GGA-PBEsol gives a (11-20) slab of Au4In2Sb [No. 166] (slab thickness = 3.6 Å) a work function of 4.55 eV.

WC predicts that a (100) slab of beta-TiCu3 (slab thickness = 8.5 Å) has a work function of 4.41 eV.

r²SCAN predicts that a (010) slab of TaPt5 [No. 65] (slab thickness = 5.9 Å) has a work function of 4.88 eV.

GGA-PBEsol predicts that a (100) slab of YCo2Ga2 [No. 139] (slab thickness = 8.0 Å) has a work function of 4.26 eV.

HSE predicts that a (100) slab of ZrVSb [No. 139] (slab thickness = 8.0 Å) has a work function of 4.17 eV.

mBEEF predicts that a (10-11) slab of Ta2N [No. 162] (slab thickness = 13.4 Å) has a work function of 3.61 eV.

GGA-PBEsol gives a (001) slab of B20 MnSi (slab thickness = 8.9 Å) a work function of 4.34 eV.

TM predicts that a (001) slab of Au3Cu2 [No. 71] (slab thickness = 7.5 Å) has a work function of 4.84 eV.

GGA-PBEsol gives the (110) surface of VMo4Ir5 [P4/mmm] (3.9 Å film) a work function of 4.71 eV.

HSE12s predicts that a (10-11) slab of hexagonal FeGe [No. 191] (slab thickness = 10.6 Å) (remark: doubtful) has a work function of 4.70 eV.

HSE predicts that a (110) slab of TiRhCu [No. 107] (slab thickness = 8.9 Å) has a work function of 4.36 eV.

r²SCAN predicts that the (100) surface of Mg5LaY2 [I4/mmm] (5.3 Å film) has a work function of 3.40 eV.

MS0 gives a (11-20) slab of SrGeF [No. 166] (slab thickness = 6.1 Å) (remark: doubtful) a work function of 2.91 eV.

GGA-PBEsol gives the (11-20) surface of MgCd2SSe2 [P3m1] (9.7 Å film) a work function of 4.95 eV.

TASK predicts that the (110) surface of Ca2La3Ir2 [C2/m] (11.2 Å film) has a work function of 2.26 eV.

HSE gives a (110) slab of Zr2TiAu [No. 123] (slab thickness = 6.6 Å) a work function of 3.81 eV.

HSE predicts that a (110) slab of TaNb2Mo3 [No. 38] (slab thickness = 7.8 Å) has a work function of 3.83 eV.

optPBE-vdW gives a (100) slab of GdFeO3-type LaTiO3 (slab thickness = 8.4 Å) a work function of 3.02 eV.

r²SCAN predicts that the (11-20) surface of W4Mo3 [R3m] (6.7 Å film) has a work function of 4.79 eV.

rev-vdW-DF2 predicts that a (10-10) slab of Sc3Rh4Cu [No. 166] (slab thickness = 5.1 Å) has a work function of 4.03 eV.

r2SCAN+D4 gives a (110) slab of Ag3Cu2 [No. 139] (slab thickness = 5.9 Å) a work function of 4.36 eV.

GGA-PBEsol predicts that a (001) slab of IrAl3 [No. 63] (slab thickness = 8.4 Å) has a work function of 4.24 eV.

r²SCAN gives a (111) slab of Ba6Sr2Pd [No. 225] (slab thickness = 14.4 Å) a work function of 2.38 eV.

HSEsol gives a (001) slab of Zr2Ti2C3 [No. 12] (slab thickness = 5.3 Å) a work function of 3.37 eV.